(110) CuPt5 surface (No. 123), film 5.8 angstroms in thickness | HSE06 | calculated band gap: 0.00 eV
InSbO3 (R3m) | PBEsol | elastic Debye temperature: 270.4 K
(010) Bi2MnMgS4Br2 surface (No. 12), film 7.8 angstroms in thickness | HISS (remark: not the ground state) | largest spin moment on one atom: 4.586 μB
In3S4 (No. 141), iron incorporated on the indium sublattice (4-fold site), 1 of 12 replaced | PBEsol | substitution energy: 0.07 eV
ScHCl (R-3m), Bi substituting for Sc, 1 in 8 | SG4 (remark: doubtful: it includes the strain energy of another functional's geometry) | substitution energy: 4.20 eV
PtFe4Hf (No. 216) | PBEsol | density of states within about 0.4 eV of the Fermi level: 0.983 states/eV per atom | spin polarisation near the Fermi level: -22.09 % | largest spin moment on one atom: 1.967 μB
TiGeSe6 (No. 2), vanadium incorporated on the titanium sublattice, 1 of 4 replaced | r2SCAN+D3(BJ)-ATM | net spin moment of the cell: 1 μB | largest spin moment on one atom: 1.217 μB
Hf4GeC2P (P-6m2), B substituting for C, 1 in 8 | PBEsol | density of states within about 0.4 eV of the Fermi level: 0.322 states/eV per atom
Ga2AgSc2 (No. 127), neutral gallium vacancy, 30-atom supercell, elemental reference states | r2SCAN+D3(BJ) | formation energy: 2.01 eV
Sn2Lu, thin (001)-oriented layer, ≈8 Å thick, Lu → Sc substitution at the outermost Lu sites | PBEsol | calculated band gap: 0.00 eV
Zn2Ni6C (No. 225), aluminum incorporated on the zinc sublattice, 1 of 8 replaced | r2SCAN | lattice constant a: 7.226 Å | mean distance from the doped site to its 12 nearest neighbours: 2.541 Å | change in volume per atom: 0.030 %
Sc2Te3 (No. 167) | HSE06 | lattice constant a: 7.267 Å | lattice constant c: 19.92 Å | density: 5.169 g/cm³ | mean distance to the nearest neighbour: 2.908 Å | mean distance from Te to its 4 nearest neighbours: 2.920 Å [expt.: Sc2Te3 (Sc2Te3 type, rhombohedral, R-3m): density = 5.26 g/cm³ (298 K)]
Ga2NiCa (No. 63) | vdW-DF | density of states within about 0.2 eV of the Fermi level: 0.469 states/eV per atom
Sn2In3AgS8 (No. 160), tellurium incorporated on the sulfur sublattice (next to 1 Ag, 2 In and 1 Sn), 1 of 16 replaced | PET-OMAD-S (machine-learned potential) | substitution energy: 0.69 eV
Cu2V3 (No. 69) | r2SCAN | lattice constant a: 4.267 Å | lattice constant b: 4.268 Å | lattice constant c: 13.82 Å | density: 7.386 g/cm³ | mean distance to the nearest neighbour: 2.518 Å | mean distance from Cu to its 14 nearest neighbours: 2.702 Å
CdAs2 (No. 98), indium incorporated on the arsenic sublattice, 1 of 16 replaced | PBEsol (remark: doubtful) | net spin moment of the cell: 0.238 μB | largest spin moment on one atom: 0.024 μB
Cu2ZrTeS2 (C2/m) | r2SCAN (remark: doubtful: the gap is so narrow that the bands may be inverted) | hole mass (harmonic mean over directions): 0.587 m_e
(001) Ga2InPd8 surface (No. 71), film 12.1 angstroms in thickness | HSEsol | calculated band gap: 0.00 eV
(100) AuY2Si2 surface (No. 127), film 13.6 angstroms in thickness | r2SCAN+rVV10 | density of states within about 0.2 eV of the Fermi level: 0.466 states/eV per atom
SiC (No. 156), copper incorporated on the silicon sublattice (site 5 of 5), 1 of 35 replaced | HSE06 (remark: doubtful: the run may have ended in a false, metastable or unconverged electronic or spin state) | calculated widest gap near the Fermi level: 1.161 eV | calculated gap between filled and empty levels: 0.999 eV | net spin moment of the cell: 1 μB | largest spin moment on one atom: 0.217 μB [expt.: undoped SiC (4H, P63mc): band gap = 3.23 eV (300 K)]
SnInCo2La10 (No. 139) | r2SCAN (remark: doubtful: the cell and its end members may not have kept one structure) | energy of mixing from La5CoSn and La5CoIn in the P4/mmm structure: -0.959 meV/atom
Al3Cu8Ru (No. 156), neutral aluminum vacancy (next to 5 Cu and 3 Ru), periodic cell with 48 atoms | HSE06 | density of states within about 0.4 eV of the Fermi level: 0.285 states/eV per atom
Zn7S5Te2 (No. 8), neutral antisite zinc on the tellurium sublattice (site 1 of 2), 28-atom supercell, elemental reference states | optB88-vdW (remark: doubtful: it includes the strain energy of another functional's geometry) | formation energy: 3.51 eV
Ga3In3SeTe5 (No. 8) | r2SCAN+D4 | volume: 32.4 Å³/atom
(101) Au2Sc3Mg surface (No. 123), film 13.0 angstroms in thickness | PBEsol | surface energy: 1.42 J/m2
AgAlTe2 (I-42d), V substituting for Al, 1 in 8 | PBEsol | substitution energy: 1.42 eV
TiSi3C4 (No. 8) | OFR2 (remark: doubtful) | electron effective mass: 0.50 m_e
A15 Mo3Si, hafnium incorporated on the molybdenum sublattice, 4.17% Hf substitution | OFR2 | density of states within about 0.4 eV of the Fermi level: 0.470 states/eV per atom
(001) Mo2TaTi surface (No. 63), film 9.0 angstroms in thickness | TM | density of states within about 0.2 eV of the Fermi level: 1.012 states/eV per atom
Pd8SbP2 (No. 12) | r2SCAN | volume: 15.4 Å³/atom
SrCu4Ga4 (I4/m) | PBEsol | elastic constant C33: 197.9 GPa | elastic constant C44: 28.09 GPa | Poisson's ratio (Hill average): 0.323
TiCu5In2 (P4/mmm), neutral Cu vacancy (8-fold site), 32-atom cell | r2SCAN | mean outward shift of the defect site's first shell of neighbours: 0.038 Å | largest shift of a host atom: 0.123 Å